1. zinc-blende gallium(III) arsenide (F-43m), (O_As–Sn_Ga) defect complex, charge +1, spin 1/2, about C3v symmetry, nucleus: Ga with 1 O at 2.03 Å and 3 As at 2.44 to 2.51 Å, 3.82 Å from the atom with the most spin, mean of 3 alike: DFT-HSE06 (remark: this charge is never the stable one) local spin population from Voronoi analysis 0.010 electrons, s contribution to the site's PAW-sphere spin magnetisation -0.001 electrons, Np↑ − Np↓ in the atom's PAW sphere 0.004 electrons
2. ruthenium monosilicide (Pm-3m), solute In atoms, rich limits set by the pure elements or spontaneous vacancies, ignoring other compounds: optB86b-vdW on r2SCAN geometries (remark: not checked against measurements) equilibrium activation energy for diffusion by the interstitial mechanism, relative to its most stable site (Ru-rich limit) 9.26 eV, equilibrium activation energy for diffusion by the interstitial mechanism, relative to its most stable site (Si-rich limit) 8.65 eV
3. hydroxylated m-HfO2(-111) with 2.3 terminal OH, 2.3 bridging OH and 2.3 H2O per nm², C atom (in C9H21O3Ti; bonded to 3 H and C; one of 6 alike) of the adsorbed product of the step O-H* + Ti(OiPr)4 → O-Ti(OiPr)3* + iPrOH, coverage 0.76 per nm²: r2SCAN+rVV10 (remark: the product may have lower forms) d_C-H 1.09 Å, bonded C–C distance 1.52 Å, height above the topmost non-hydrogen atom of the adsorbate-free surface 3.2 Å
4. CH3CHCH on the Ni/Si-terminated NiSi(010) surface (b < a < c setting): r2SCAN+rVV10//rev-vdW-DF2 (remark: the same calculation in rev-vdW-DF2 missed its lab check) E_f (vs. CH4(g), H2(g)) 1.90 eV
5. interstitial Cl in amorphous Ga-Zn oxide (Ga:Zn = 1:1), at a site where it rests at charge -1 as a chloride ion, with Cl bonded to Zn at 2.27 Å, Zn at 2.59 Å, Zn at 2.73 Å, Fermi level at the conduction band minimum, against ½Cl2: DFT-HSE06 (remark: a learned potential made the glass; not checked against measurements; one site in one model; includes a lasting rearrangement of the glass) energy required to form the defect in charge state -1 -2.12 eV
6. a-In–Ga–Zn–O with cation ratio In:Ga:Zn = 5:1:3, Zn atom (bonded to 3 O; to 4 O without the defect; 1.47 Å from the defect) at an O vacancy (charge 0; the missing O was bonded to 2 In and 2 Zn; nearest metals Zn at 1.5 Å, In at 1.9 Å, In at 2.0 Å, Zn at 2.9 Å and Zn at 3.5 Å): DFT-r2SCAN (remark: not checked against measurements; a learned potential made the glass; the structure isn't a minimum in HSE06; with the core hole its sign may differ) initial-state chemical shift of the Zn 1s binding energy from its mean in the defect-free film 0.88 eV, Zn 1s BE shift (initial state only, same atom, defective minus pristine) 0.97 eV
7. amorphous InGaZnO4 with 6.9 OH per nm², C atom (bonded to H and 2 C; one of 5 alike) of intact adsorbed aniline, coverage 0.86 per nm²: HSE06 ΔSCF on r2SCAN+rVV10 geometries (remark: not checked against measurements; one small patch, and a learned potential made the glass; the surface is metastable, as it has a lower form) C 1s XPS binding-energy shift w.r.t. C bonded to H and 2 C in gas-phase benzenamine, averaged over 5 such atoms -0.02 eV
8. SiC (P63mc), Al on Si's site at the C core of the basal 90° Shockley partial, 4H polytype, Burgers vector 1/3⟨1-100⟩, line along ⟨11-20⟩, glide plane (0001), core structure: glide set, with the single-period reconstruction, one defect per 12.3 Å of line: dielectric-dependent r2SCAN hybrid on r2SCAN geometries (remark: the same calculation in r2SCAN missed its lab check in Si) segregation energy to the dislocation for charge state -1, sign chosen so that positive means attraction 0.50 eV